Co substituting for Cu at the Σ5 (310)[001] symmetric tilt grain boundary in θ-CuAl₂, solute swapped for a Cu atom 2.0 Å from the plane of the boundary, one per 0.91 nm² of boundary area
functional: r2SCAN
remark: not checked against measurements
segregation energy relative to a substitutional site in bulk CuAl₂ (negative = favorable segregation): -0.09 eV